First-principles data

orthorhombic AlOSc3 (Pmmm), cell parameters taken from Sc3InO; MS2; theoretical bandgap 0.00 eV
monoclinic AgNaO2 (C2/c); HSE06 hybrid DFT; lowest zone-center optical phonon frequency (negative if imaginary) 116.7 cm⁻¹
cubic CuPtSnZr (F-43m); DFT (PBEsol); density of states N(E) averaged over approximately EF ± 0.2 eV 0.402 states/eV per atom; Fermi velocity averaged over the Fermi surface 5.669 10⁵ m/s; GH 30.78 GPa; E_Hill 86.70 GPa; C11 172.4 GPa; C12 150.8 GPa
hexagonal LaNiSb (P6_3/mmc); optB88-vdW; volume 23.7 A^3/atom
monoclinic AlAsPSb (Cc); DFT (PBEsol); bulk modulus 45 GPa
tetragonal AgCaCsH4 (I4mm); DFT (PBEsol); theoretical Eg^dir 1.686 eV
orthorhombic ordered Zn0.5Hg0.5S (Pmn2_1), -1.5% biaxial strain parallel to (001); HSE06 hybrid DFT; theoretical bandgap 1.50 eV
C49 TiSi2 (Cmcm); HSE06 hybrid DFT; lowest zone-center optical phonon frequency (negative if imaginary) 199.1 cm⁻¹